formula, space group, case, functional, remark, electron band mass [m₀]
MgZnS2, Pmc21, -1.2% uniaxial strain along [010], PBEsol+D3(BJ), -, 0.21
Cs₄ZnCdSb₂H₂, Pm, -1% axial strain in the [001] direction, PBEsol, -, 0.37
Cu₃NbSe₄, I-42m, -, LDA, doubtful: the gap is so narrow that the bands may be inverted, 0.43
Ba₂AuP, R3m, -, r2SCAN, -, 0.44
C₈H₈ClNO₆, P-1, at 2 GPa, r²SCAN+D3(BJ), -, 2.25
ScAgZrSe₄, Imma, -, HSE06, -, 0.32
Bi2InGaC2O2, P3m1, on the lattice of Y2InGaC2O2, r2SCAN, -, 0.24
Ag₃GeF₇, R3m, "+3% [11-20] uniaxial strain, lateral dimensions fixed", r2SCAN, -, 0.47
C₁₂H₁₆NiO₂S₈, P-1, -, vdW-DF3-opt2, -, 2.47
Ba2Sr2SiGeS8, Pm, -, PBEsol, -, 0.75
La₂YCu₃O₆, C2/m, -, PBEsol, doubtful, 0.75
C₁₀H₇Sb₃, P-1, -, r²SCAN+D3(BJ), doubtful, 0.66
GaAl₂B₂As₅, R3m, -, r2SCAN, -, 0.23
KNiO₆I, P312, +2.4% axial strain in the [0001] direction, LDA, doubtful, 3.12
ZrS₂, P6₃mc, -, LDA, "doubtful: differences from other cells or methods may come from unequal k-meshes, smearings or other settings", 0.71
K₃Mg₂F₇, I4/mmm, -, r2SCAN, -, 0.61
Cu₂HgSiS₂TeSe, P1, -, HSE06, -, 0.15
CO2, P42/mnm, -, rMS-RPBEl, -, 0.77
Be₈CoIrAl₂, P-4m2, -1% axial strain in the [100] direction, LAK, -, 0.39
CaB₂Se₄, Cccm, -, r2SCAN, -, 0.49
In₄Ga₂P₃As₃, P3m1, -, r2SCAN, -, 0.05
Cu₂CdSiSe₂Te₂, C2, -, PBEsol, -, 0.06
B7As3Sb4, R3, -1.2% biaxial strain in the (0001) plane, HSE06, -, 0.29
Sr₂AsBr, R-3m, -, r2SCAN, -, 0.44